Simulation summary

| Formula | Symmetry | Case | Theory | Electron deformation potential [eV] |
|---|---|---|---|---|
| CaLa2CeN4 | C2/m | temperature: 600, bands: hse06, carriers: electrons, doping: 19 | strained cells' levels (r2SCAN, without spin-orbit coupling) | 4.3 |
| BiZn₃CdSb₇ | P2₁ | temperature: 600, bands: hse06, carriers: electrons, doping: 19 | strained cells' levels (r2SCAN, without spin-orbit coupling) | 1.5 |
| ZnSb₂ | P2₁/c | temperature: 900, bands: hse06, carriers: electrons, doping: 19 | strained cells' levels (r2SCAN, without spin-orbit coupling) | 2.4 |
| V2O5 | Cc | temperature: 900, bands: hse06, carriers: electrons, doping: 19 | strained cells' levels (r2SCAN, without spin-orbit coupling) | 0.4 |
| PbSn3Se4 | P21/m | temperature: 900, bands: hse06, carriers: electrons, doping: 19 | strained cells' levels (r2SCAN, without spin-orbit coupling) | 4.3 |
| BiTlS₄ | Ibca | temperature: 900, bands: hse06, carriers: electrons, doping: 19 | strained cells' levels (r2SCAN, without spin-orbit coupling) | 3.3 |
| HgAg₂SiTe₄ | Pc | temperature: 600, bands: hse06, carriers: electrons, doping: 19 | strained cells' levels (r2SCAN, without spin-orbit coupling) | 5.8 |
| WCu₃SbTe₃ | R3m | temperature: 900, bands: hse06, carriers: electrons, doping: 19 | strained cells' levels (r2SCAN, without spin-orbit coupling) | 0.6 |
| InKSb₃P | P2₁/m | - | strained cells' levels (r2SCAN, without spin-orbit coupling) | 3.7 |
| PbIn₃Ni₄TiZr₃Li₃ | R3m | temperature: 300, bands: hse06, carriers: electrons, doping: 19 | strained cells' levels (r2SCAN, without spin-orbit coupling) | 0.2 |
| PbSnS2 | Pmc21 | temperature: 600, bands: hse06, carriers: electrons, doping: 19 | strained cells' levels (r2SCAN, without spin-orbit coupling) | 1.7 |
| Bi₂TeS₂ | R3m | - | strained cells' levels (r2SCAN, without spin-orbit coupling) | 4.2 |
| NbAu₃Te₄ | Fmm2 | - | strained cells' levels (r2SCAN, without spin-orbit coupling) | 1.0 |
| CuAu2TaTe4 | P-42c | - | strained cells' levels (r2SCAN, without spin-orbit coupling) | 2.1 |
| AlAuTe₂ | Ibam | temperature: 600, bands: hse06, carriers: electrons, doping: 19 | strained cells' levels (r2SCAN, without spin-orbit coupling) | 0.6 |
| Bi₂Mg₂Ba | Pnma | temperature: 600, bands: hse06, carriers: electrons, doping: 19 | strained cells' levels (r2SCAN, without spin-orbit coupling) | 2.7 |
| BeAg₂SiTe₄ | I-4 | temperature: 600, bands: hse06, carriers: electrons, doping: 19 | strained cells' levels (r2SCAN, without spin-orbit coupling) | 3.4 |
| CuIn3Se5 | P1 | - | strained cells' levels (r2SCAN, without spin-orbit coupling) | 2.5 |
| AgCu3O2 | R-3m | temperature: 900, bands: hse06, carriers: electrons, doping: 19 | strained cells' levels (r2SCAN, without spin-orbit coupling) | 4.2 |
| Bi4CuRh4SnIr3Te3Se8 | R3 | temperature: 600, bands: hse06, carriers: electrons, doping: 19 | strained cells' levels (r2SCAN, without spin-orbit coupling) | 3.1 |
| Sc₂Se₃ | Fddd | temperature: 900, bands: hse06, carriers: electrons, doping: 19 | strained cells' levels (r2SCAN, without spin-orbit coupling) | 2.8 |
| Zn₂Sb₃As | P4₁ | temperature: 900, bands: hse06, carriers: electrons, doping: 19 | strained cells' levels (r2SCAN, without spin-orbit coupling) | 1.5 |
| rh-In₂O₃ | - | temperature: 900, bands: hse06, carriers: electrons, doping: 19 | strained cells' levels (r2SCAN, without spin-orbit coupling) | 6.1 |
| Ge₃TeSe₂ | Pnma | temperature: 600, bands: hse06, carriers: electrons, doping: 19 | strained cells' levels (r2SCAN, without spin-orbit coupling) | 4.3 |